Simulation summary

At the rev-vdW-DF2 level, a 4-atom W cluster on graphene (lowest form found, unreacted with the surface) (remark: the same calculation in r2SCAN+rVV10 missed its lab check) shows a binding energy per atom against isolated adatoms (positive if bound) of 4.00 eV, an energy to detach one atom as an isolated adatom of 5.76 eV, an energy per atom relative to the bulk metal of 4.03 eV, a binding energy per atom against free atoms (positive if bound) of 4.70 eV and an energy to split into adsorbed clusters of 2 and 2 atoms of 5.98 eV.

According to rev-vdW-DF2, Re_4/ML-MoSe2 (ML = monolayer) (lowest-energy structure found, unreacted with the surface) (remark: the same calculation in r2SCAN+rVV10 missed its lab check; rests on an intact structure that is metastable against reacting with the surface) has a binding energy per atom against isolated adatoms (positive if bound) of 2.90 eV, an energy to detach one atom as an isolated adatom of 4.16 eV, an energy per atom relative to the bulk metal of 3.79 eV, a binding energy per atom against free atoms (positive if bound) of 4.29 eV and an energy to split into adsorbed clusters of 2 and 2 atoms of 4.63 eV.